First-principles data

A Ga atom (bonded to 5 O; 3.27 Å from the defect) at interstitial H (charge -1; as H on metal; nearest metals Zn at 1.7 Å, Zn at 1.7 Å, In at 2.6 Å, Ga at 3.3 Å and Zn at 3.3 Å) in amorphous InGaZnO4 (a-InGaZnO4) was studied in DFT (r2SCAN) (remark: not checked against measurements; a learned potential made the glass; usually not the lowest form at this charge; without the cell's charged background, about 0.2 eV higher per unit of positive charge; with the core hole its sign may differ), where its initial-state Ga 1s binding energy relative to the average for gallium in the defect-free film equals -0.03 eV and its initial-state chemical shift of the Ga 1s XPS binding energy from the same atom's defect-free value equals -0.14 eV. The band of the Si-O stretch of OH bonded to Si (mixed with the motion of the slab's own bonds; the lower in wavenumber of 2 such; one mode per cell) at the reacting site before the step O-H* + SiMe3Cl → O-SiMe2Cl* + CH4 on amorphous SiO2 with 4.1 OH/nm² (1.5 nm² cell) was studied in r²SCAN+rVV10 (remark: not checked against measurements; one small patch, and a learned potential made the glass; less sure, as it couples to atoms that were held), where its absolute IR intensity A per cell (E-field perpendicular to the surface) equals 10 km/mol.